Calculated properties

[optB88-vdW//rev-vdW-DF2] adsorbed NO on the Mo–Si-terminated t-MoSi2(110) surface (t = tetragonal) (remark: the same calculation in rev-vdW-DF2 missed its lab check on binding energies; some starts fell apart, so it may be short-lived): ΔG of adsorption at 200 °C and a pressure of 10 Pa, harmonic adsorbate model = -1.91 eV, ΔG of adsorption at 300 °C and a pressure of 10 Pa, harmonic adsorbate model = -1.65 eV, ΔG of adsorption at 400 °C and a pressure of 10 Pa, harmonic adsorbate model = -1.39 eV
[rev-vdW-DF2] SiH3F adsorbed on the Mo (321) facet (remark: this method missed its lab check on binding energies; some starts fell apart, so it may be short-lived): ΔG of adsorption at 200 °C and a pressure of 10 Pa, harmonic adsorbate model = -1.12 eV, ΔG of adsorption at 300 °C and a pressure of 10 Pa, harmonic adsorbate model = -0.87 eV, ΔG of adsorption at 400 °C and a pressure of 10 Pa, harmonic adsorbate model = -0.62 eV
[r²SCAN+rVV10//rev-vdW-DF2] surface-bound MoF4 on silicon-terminated Mo3Si(110) (remark: the same calculation in rev-vdW-DF2 missed its lab check on binding energies; a bond is so stretched that an adsorbate may be little more than its pieces): ΔG of adsorption at 200 °C and a pressure of 10 Pa, harmonic adsorbate model = -1.81 eV, ΔG of adsorption at 300 °C and a pressure of 10 Pa, harmonic adsorbate model = -1.51 eV, ΔG of adsorption at 400 °C and a pressure of 10 Pa, harmonic adsorbate model = -1.21 eV
[optB88-vdW//rev-vdW-DF2] Ni(Me-amd)2 adsorbed on Al/Ni-terminated NiAl(110), Me-amd: N,N'-dimethylacetamidinate (remark: the same calculation in rev-vdW-DF2 missed its lab check on binding energies): ΔG of adsorption at 200 °C and a pressure of 10 Pa, harmonic adsorbate model = -1.76 eV, ΔG of adsorption at 300 °C and a pressure of 10 Pa, harmonic adsorbate model = -1.41 eV, ΔG of adsorption at 400 °C and a pressure of 10 Pa, harmonic adsorbate model = -1.06 eV
[RPBE//rev-vdW-DF2] I atom adsorbed on the Ni(111) surface (remark: the same calculation in rev-vdW-DF2 missed its lab check on binding energies): ΔG of adsorption at 200 °C and a pressure of 10 Pa, harmonic adsorbate model = -1.49 eV, ΔG of adsorption at 300 °C and a pressure of 10 Pa, harmonic adsorbate model = -1.29 eV, ΔG of adsorption at 400 °C and a pressure of 10 Pa, harmonic adsorbate model = -1.08 eV
[rev-vdW-DF2] Ru(EtCp)2 adsorbed on Ru(10-15) (remark: this method missed its lab check on binding energies): ΔG of adsorption at 200 °C and a pressure of 10 Pa, harmonic adsorbate model = -1.93 eV, ΔG of adsorption at 300 °C and a pressure of 10 Pa, harmonic adsorbate model = -1.65 eV, ΔG of adsorption at 400 °C and a pressure of 10 Pa, harmonic adsorbate model = -1.38 eV
[rev-vdW-DF2] acetylacetonate species Zn(C2H5)(acac) adsorbed on the (111) face of rhodium, acac: acetylacetonate (remark: this method missed its lab check on binding energies): ΔG of adsorption at 200 °C and a pressure of 10 Pa, harmonic adsorbate model = -0.84 eV, ΔG of adsorption at 300 °C and a pressure of 10 Pa, harmonic adsorbate model = -0.52 eV, ΔG of adsorption at 400 °C and a pressure of 10 Pa, harmonic adsorbate model = -0.19 eV
[rev-vdW-DF2] CH3NCH2 adsorbed on the Ir (111) facet (remark: this method missed its lab check on binding energies): ΔG of adsorption at 200 °C and a pressure of 10 Pa, harmonic adsorbate model = -0.56 eV, ΔG of adsorption at 300 °C and a pressure of 10 Pa, harmonic adsorbate model = -0.27 eV, ΔG of adsorption at 400 °C and a pressure of 10 Pa, harmonic adsorbate model = 0.01 eV
[optB88-vdW//rev-vdW-DF2] Ta(CH3O)5 adsorbed on Al-terminated Al3Ta(110) (remark: the same calculation in rev-vdW-DF2 missed its lab check on binding energies; some starts fell apart, so it may be short-lived): ΔG of adsorption at 200 °C and a pressure of 10 Pa, harmonic adsorbate model = -1.88 eV, ΔG of adsorption at 300 °C and a pressure of 10 Pa, harmonic adsorbate model = -1.55 eV, ΔG of adsorption at 400 °C and a pressure of 10 Pa, harmonic adsorbate model = -1.22 eV
[rev-vdW-DF2] Al(C2H5)F2 adsorbed on Al-terminated RuAl(100) (remark: this method missed its lab check on binding energies): ΔG of adsorption at 200 °C and a pressure of 10 Pa, harmonic adsorbate model = -1.08 eV, ΔG of adsorption at 300 °C and a pressure of 10 Pa, harmonic adsorbate model = -0.80 eV, ΔG of adsorption at 400 °C and a pressure of 10 Pa, harmonic adsorbate model = -0.51 eV
[r²SCAN+rVV10//rev-vdW-DF2] C2H2 adsorbed on Si-terminated Mo5Si3(110) (remark: the same calculation in rev-vdW-DF2 missed its lab check on binding energies): ΔG of adsorption at 200 °C and a pressure of 10 Pa, harmonic adsorbate model = -1.64 eV, ΔG of adsorption at 300 °C and a pressure of 10 Pa, harmonic adsorbate model = -1.38 eV, ΔG of adsorption at 400 °C and a pressure of 10 Pa, harmonic adsorbate model = -1.11 eV
[rev-vdW-DF2] HI adsorbed on the Cu (111) facet (remark: this method missed its lab check on binding energies): ΔG of adsorption at 200 °C and a pressure of 10 Pa, harmonic adsorbate model = 0.66 eV, ΔG of adsorption at 300 °C and a pressure of 10 Pa, harmonic adsorbate model = 0.86 eV, ΔG of adsorption at 400 °C and a pressure of 10 Pa, harmonic adsorbate model = 1.05 eV
[rev-vdW-DF2] Ir(Me-amd)(CO)2 adsorbed on Si-terminated IrSi(011) (axes b < a < c), Me-amd: N,N'-dimethylacetamidinate (remark: this method missed its lab check on binding energies): ΔG of adsorption at 200 °C and a pressure of 10 Pa, harmonic adsorbate model = -1.86 eV, ΔG of adsorption at 300 °C and a pressure of 10 Pa, harmonic adsorbate model = -1.50 eV, ΔG of adsorption at 400 °C and a pressure of 10 Pa, harmonic adsorbate model = -1.16 eV
[rev-vdW-DF2] H2 on Ni/Si-terminated NiSi(111) (remark: this method missed its lab check on binding energies): ΔG of adsorption at 200 °C and a pressure of 10 Pa, harmonic adsorbate model = 0.58 eV, ΔG of adsorption at 300 °C and a pressure of 10 Pa, harmonic adsorbate model = 0.70 eV, ΔG of adsorption at 400 °C and a pressure of 10 Pa, harmonic adsorbate model = 0.82 eV
[optB88-vdW//rev-vdW-DF2] CH3OH on Co/Si-terminated CoSi(100) (remark: the same calculation in rev-vdW-DF2 missed its lab check on binding energies): ΔG of adsorption at 200 °C and a pressure of 10 Pa, harmonic adsorbate model = 0.35 eV, ΔG of adsorption at 300 °C and a pressure of 10 Pa, harmonic adsorbate model = 0.59 eV, ΔG of adsorption at 400 °C and a pressure of 10 Pa, harmonic adsorbate model = 0.82 eV
[RPBE//rev-vdW-DF2] adsorbed Al(CH3)Cl2 on the Al-terminated γ-TiAl(110) surface (remark: the same calculation in rev-vdW-DF2 missed its lab check on binding energies): ΔG of adsorption at 200 °C and a pressure of 10 Pa, harmonic adsorbate model = 0.35 eV, ΔG of adsorption at 300 °C and a pressure of 10 Pa, harmonic adsorbate model = 0.62 eV, ΔG of adsorption at 400 °C and a pressure of 10 Pa, harmonic adsorbate model = 0.88 eV
[rev-vdW-DF2] SiH4 adsorbed on Si-terminated TiSi(210) (axes b < c < a) (remark: this method missed its lab check on binding energies): ΔG of adsorption at 200 °C and a pressure of 10 Pa, harmonic adsorbate model = 0.06 eV, ΔG of adsorption at 300 °C and a pressure of 10 Pa, harmonic adsorbate model = 0.30 eV, ΔG of adsorption at 400 °C and a pressure of 10 Pa, harmonic adsorbate model = 0.54 eV
[rev-vdW-DF2] H2O on a C54 TiSi2(131) surface terminated by both Si and Ti atoms (indexed with a < b < c) (remark: this method missed its lab check on binding energies): ΔG of adsorption at 200 °C and a pressure of 10 Pa, harmonic adsorbate model = -0.03 eV, ΔG of adsorption at 300 °C and a pressure of 10 Pa, harmonic adsorbate model = 0.18 eV, ΔG of adsorption at 400 °C and a pressure of 10 Pa, harmonic adsorbate model = 0.39 eV
[r²SCAN+rVV10//rev-vdW-DF2] atomic F adsorbed on Al/Co-terminated CoAl(110) (remark: the same calculation in rev-vdW-DF2 missed its lab check on binding energies; the slab's lower magnetic state isn't used): ΔG of adsorption at 200 °C and a pressure of 10 Pa, harmonic adsorbate model = -3.68 eV, ΔG of adsorption at 300 °C and a pressure of 10 Pa, harmonic adsorbate model = -3.47 eV, ΔG of adsorption at 400 °C and a pressure of 10 Pa, harmonic adsorbate model = -3.27 eV